Compound, System, Method, Remark, Result
clean Ti(0001), "Cl atom (in Cl2Hf; bonded to Hf, and to 2 Ti of the surface; one of 2 alike) of reacted HfCl4 (split into Cl2Hf (on Ti) and 2 × Cl (on Ti)), coverage 0.84 × 10¹⁴ cm⁻²", r2SCAN+rVV10, other products may be lower, bond length Cl-Hf 2.51 Å; bond length Cl-Ti (to the surface) 2.62 Å; height above the adsorbate-free surface's top heavy atom 2.3 Å
"Ge(100)-(2×1) with every dimer capped by one OH and one H, the OH groups aligned on one side of the row", "Cl atom (bonded to Hf; one of 4 alike) of intact adsorbed HfCl4, coverage 0.78 × 10¹⁴ cm⁻²", r2SCAN+rVV10, "at best metastable, as a reacted form is lower", bond length Cl-Hf 2.40 Å; height above the adsorbate-free surface's top heavy atom 2.3 Å